Simulation summary

Task: estimate the DFT-LDA result for a (11-20) slab of rhombohedral NaCrSe2 (#160) (3.7 Å film).
Answer: largest single-site spin moment (m_max) 3.331 Bohr magnetons

Task: estimate the HSE result for Ni-site Ag (Ag_Ni) in rhombohedral MnNi2Al4 (#166) (1 in 8).
Answer: largest single-site spin moment (m_max) 3.725 Bohr magnetons

Q: What does r²SCAN give for a (110) film of K2NiO2 (about 11 Å thick, with Mn for the outermost Ni)?
A: The largest single-site spin moment (m_max) is 4.107 Bohr magnetons.

Q: What does PBE0 give for W-site Re (Re_W) in rhombohedral Ba3W2O9 (#167) (1 in 4) (remark: doubtful: differences from other cells or methods may come from unequal k-meshes, smearings or other settings)?
A: The largest single-site spin moment (m_max) is 0.441 Bohr magnetons.

Task: estimate the mTASK result for LiNi2IO6 (R3).
Answer: largest single-site spin moment (m_max) 1.666 Bohr magnetons

Task: estimate the GGA-PBEsol result for tetragonal UCo5Si3 (#123).
Answer: largest single-site spin moment (m_max) 1.389 Bohr magnetons

Q: What does GGA-PBEsol give for vanadium-site Hf (Hf_V) (site 3 of 3) in monoclinic Ba2V3O9 (#4) (1 in 6) (remark: doubtful: differences from other cells or methods may come from unequal k-meshes, smearings or other settings)?
A: The largest single-site spin moment (m_max) is 0.765 Bohr magnetons.

Task: estimate the PBEsol+SOC result for Gd2O2Te (I4/mmm).
Answer: largest single-site spin moment (m_max) 6.729 Bohr magnetons and highest atom-resolved orbital moment mL in absolute value 0.026 Bohr magnetons

Q: What does PBEsol+SOC give for Mn2CuAs2O8 (P-1) (remark: doubtful: the moment doesn't fit the electron count, so bands are partly filled on this k-mesh)?
A: The largest single-site spin moment (m_max) is 4.369 Bohr magnetons and the highest atom-resolved orbital moment mL in absolute value is 0.074 Bohr magnetons.

Task: estimate the r²SCAN result for a (100) slab of tetragonal Cd4MnS4Se (#82) (4.6 Å film).
Answer: largest single-site spin moment (m_max) 4.270 Bohr magnetons

Q: What does HISS give for a (100) slab of tetragonal Mn2AlSi (#139) (3.7 Å film)?
A: The largest single-site spin moment (m_max) is 4.094 Bohr magnetons.

Task: estimate the GGA-PBEsol result for monoclinic BaAgCrTe3 (#11).
Answer: largest single-site spin moment (m_max) 3.093 Bohr magnetons

Task: estimate the GGA-PBEsol result for tetragonal Yb2FeS4 (#141).
Answer: largest single-site spin moment (m_max) 3.287 Bohr magnetons

Q: What does PBEsol+SOC give for triclinic MgFe2P2O8 (#1)?
A: The largest single-site spin moment (m_max) is 3.604 Bohr magnetons and the highest atom-resolved orbital moment mL in absolute value is 0.063 Bohr magnetons.

Q: What does PBEsol+U give for M-type GdTaO4?
A: The largest single-site spin moment (m_max) is 6.848 Bohr magnetons.

Task: estimate the HSE result for a (100) slab of tetragonal RbK2OsO4 (#119) (6.3 Å film).
Answer: largest single-site spin moment (m_max) 0.402 Bohr magnetons

Task: estimate the r²SCAN result for Cu-site Bi (Bi_Cu) in tetragonal Cu6MnO8 (#139) (1 in 12) (remark: doubtful: the result may have an error that comes from the set-up or the analysis).
Answer: largest single-site spin moment (m_max) 3.683 Bohr magnetons

Task: estimate the HSE06+D3 result for S substituting for I in CaI2 (R-3m) (1 in 24) (remark: doubtful: differences from other cells or methods may come from unequal k-meshes, smearings or other settings).
Answer: largest single-site spin moment (m_max) 0.493 Bohr magnetons

Q: What does r²SCAN give for tetragonal Lu2MnSe4 (#141)?
A: The largest single-site spin moment (m_max) is 4.486 Bohr magnetons.

Task: estimate the PBEsol+D3(BJ) result for Si-site Ag (Ag_Si) (site 1 of 2) in 4H-SiC (6.25% Ag).
Answer: largest single-site spin moment (m_max) 0.166 Bohr magnetons

In experiments on NaFeGe2O6 (C2/c), the ordered moment is 2.55 μB (monoclinic pyroxene, for Fe, 1.6 K, incommensurate helical model, not yet saturated, neutron powder diffraction).
Task: estimate the WC result for clinopyroxene NaFeGe2O6 (remark: not the ground state).
Answer: largest single-site spin moment (m_max) 4.064 Bohr magnetons

Task: estimate the HSE result for orthorhombic LiAgMn2Zr2S8 (#44) (remark: not the ground state).
Answer: largest single-site spin moment (m_max) 4.107 Bohr magnetons

Q: What does DFT-LDA give for S-site Ge (Ge_S) in tetragonal SnS2 (#141) (1 in 16)?
A: The largest single-site spin moment (m_max) is 0.000 Bohr magnetons.

Q: What does PBEsol+SOC give for a neutral H interstitial (H_i) in cubic KAt (#225) (32-atom cell) (remark: doubtful: differences from other cells or methods may come from unequal k-meshes, smearings or other settings)?
A: The largest single-site spin moment (m_max) is 0.260 Bohr magnetons.

Q: What does r²SCAN+rVV10 give for a (11-20) slab of trigonal CsMnInCl6 (#149) (6.5 Å film)?
A: The largest single-site spin moment (m_max) is 4.415 Bohr magnetons.

Task: estimate the r²SCAN-L result for tetragonal MgVO2 (#141).
Answer: largest single-site spin moment (m_max) 2.452 Bohr magnetons

Task: estimate the BLYP result for a (100) slab of tetragonal CaMnFeSi2 (#119) (3.8 Å film).
Answer: largest single-site spin moment (m_max) 3.392 Bohr magnetons

Q: What does HSE06+D3(BJ) give for monoclinic Mo2W2ReS9Te (#8)?
A: The largest single-site spin moment (m_max) is 0.682 Bohr magnetons and the ΔH_mix relative to Mo4ReS9Te (Cm) and W4ReS9Te (Cm) is 1.014 meV atom⁻¹.

Task: estimate the GGA-PBEsol result for a (010) surface slab of Fe2PVO7 (about 8 Å thick ({11-20} on the underlying hexagonal axes), with Se for the outermost O).
Answer: largest single-site spin moment (m_max) 3.375 Bohr magnetons

Task: estimate the rev-vdW-DF2 result for an atomically thin sheet of rhombohedral CrSiTe3 (#148) (2 layers).
Answer: largest single-site spin moment (m_max) 3.024 Bohr magnetons

Task: estimate the N12 result for trigonal Cs2LiCrI6 (#164).
Answer: largest single-site spin moment (m_max) 2.907 Bohr magnetons

Q: What does GGA-PBEsol give for S-site N (N_S) in rhombohedral Na3VO3S (#161) (1 in 4) (remark: doubtful: two programs disagree under PBEsol)?
A: The largest single-site spin moment (m_max) is 0.480 Bohr magnetons.